DFT results

## Ba2CaSnTe4 in P2/m, monoclinic
r2SCAN+rVV10 results
closest Ca–Te contact distance: 3.23 Å
closest Sn–Te contact distance: 3.24 Å
closest Ba–Te contact distance: 3.46 Å

## Sr2CaZn4Ga3 in P-4m2, tetragonal
r2SCAN results
average volume of strontium atoms by Bader partitioning: 20.3 Å3
average volume of calcium atoms by Bader partitioning: 14.9 Å3
average volume of zinc atoms by Bader partitioning: 23.0 Å3
average volume of gallium atoms by Bader partitioning: 25.9 Å3

## YTh4S5 in I4/m
r2SCAN results
volume: 23.0 Å³/atom

## LaPtTl in P-62m
r2SCAN results
E_form: -0.93 eV per atom

## NpBr6Cl in C2/m, monoclinic
r2SCAN+rVV10 results
conduction-band density-of-states effective mass: 17 m_0
effective density of states in the conduction band at 300 K: 1.8e+21 cm^-3
E(next same-spin CB) − E(lowest CB): 0.00 eV
m_h*: 4.3 m_0
valence band DOS mass: 5.7 m_0
effective density of states in the valence band at 300 K: 3.4e+20 cm^-3

## Y2MnFeSi2 in P-4m2
r2SCAN results
average volume of yttrium atoms by Bader partitioning: 16.8 Å3
average volume of manganese atoms by Bader partitioning: 13.4 Å3
average volume of iron atoms by Bader partitioning: 14.3 Å3
average volume of silicon atoms by Bader partitioning: 25.4 Å3

## Rb2Th2Se5 in Cmce, orthorhombic
r2SCAN+rVV10 results
calculated minimum direct band gap with spin-orbit coupling: 0.96 eV

## Ba3CaPa2O9 in P-3m1, trigonal
r2SCAN results
effective mass of conduction electrons within the a–b plane: 17 m_0
electron effective mass along c: 8.3 m_0

## CsRbCl2F2 in I4mm
r2SCAN shifted to the HSE06 gap results
ordinary refractive index at 589 nm: 1.49
refractive index along the c axis at 589 nm: 2.06

## ordered Mg0.625Zn0.375 in C2/m, monoclinic
r2SCAN results
interband part of Im ε(ω) at a photon energy of 0.5 eV: 209
interband part of Im ε(ω) at a photon energy of 0.75 eV: 124
interband part of Im ε(ω) at a photon energy of 1 eV: 67
interband part of Im ε(ω) at a photon energy of 1.25 eV: 40
interband part of Im ε(ω) at a photon energy of 1.5 eV: 26
interband part of Im ε(ω) at a photon energy of 2 eV: 13

## KLi2SbS4 in I-42m, tetragonal
r2SCAN + spin-orbit coupling results
valence-band spin splitting Δ_v: 17 meV
valence-band spin-splitting constant: 0.19 eV Å
magnitude of the conduction-band spin splitting: 0.00 meV

## Pd4Zn in R-3m
r2SCAN results
shear modulus: 57.6 GPa
modulus of elasticity in tension: 155 GPa
Poisson ratio (ν): 0.35
density: 11.1 g/cc
modulus of hydrostatic compression: 171 GPa
A_U: 1.2